When CsRu2As2 (space group I4/mmm) is calculated with HSEsol, the electronic density of states near the Fermi level (within about 0.4 eV) is 0.558 states/eV per atom. We ran DFT-PBEsol on a neutral Ti vacancy in Ta3TiV2C6 (space group P3m1) (48-atom cell) and found that its electronic density of states near the Fermi level (within about 0.4 eV) is 0.350 states/eV per atom. When Ti replacing Sc in ScIrSn (space group P4/nmm) (on 1 of 8 sublattice sites) is calculated with HSEsol (remark: doubtful: the average over energy may be far from the value at the Fermi level itself, and can even change the other way), the electronic density of states near the Fermi level (within about 0.4 eV) is 0.248 states/eV per atom. When Ca substituting for La in La2Ir4CuP3 (space group P-4m2) (1 in 6) is calculated with DFT-r2SCAN, the electronic density of states near the Fermi level (within about 0.4 eV) is 0.332 states/eV per atom. When Ta7BiGa4C4 (space group P-6m2) (pair in the middle configuration) is calculated with DFT-r2SCAN, the electronic density of states near the Fermi level (within about 0.4 eV) is 0.369 states/eV per atom. We ran v2-sregTM on S replacing P in CrP (space group P-6m2) (doped with 12.5% sulfur) and found that its electronic density of states near the Fermi level (within about 0.4 eV) is 0.562 states/eV per atom. When a neutral interstitial He atom in Sr3AuSn3 (space group P-1) (calculated in a cell of 28 atoms) is calculated with EV93, the electronic density of states near the Fermi level (within about 0.4 eV) is 0.301 states/eV per atom. When Rh5Sn7 (space group I4mm) is calculated with DFT-PBEsol, the electronic density of states near the Fermi level (within about 0.4 eV) is 0.433 states/eV per atom. We ran DFT-PBEsol on Hg replacing Zn in Pd8Zn2P (space group P4/mmm) (on 1 of 8 sublattice sites) and found that its electronic density of states near the Fermi level (within about 0.4 eV) is 0.680 states/eV per atom. We ran DFT-r2SCAN on S replacing Se (site 1 of 2) in Ge5Se6 (space group C2/m) (doped with 16.7% sulfur) (remark: doubtful: it relaxed to a cell whose proportions differ from the given one's by over 8%) and found that its electronic density of states near the Fermi level (within about 0.4 eV) is 0.309 states/eV per atom. When Sr3CaPd4Ag4 (space group Pmm2) is calculated with HSE12, the electronic density of states near the Fermi level (within about 0.4 eV) is 0.253 states/eV per atom and the alloy formation enthalpy from the Imma parent compounds CaPdAg and SrPdAg is 0.643 meV/atom. We ran DFT-r2SCAN on a neutral vacancy on the Cl sublattice (site 1 of 2) in Na2AgPbCl6 (space group R3) (calculated in a cell of 30 atoms) and found that its electronic density of states near the Fermi level (within about 0.4 eV) is 0.237 states/eV per atom.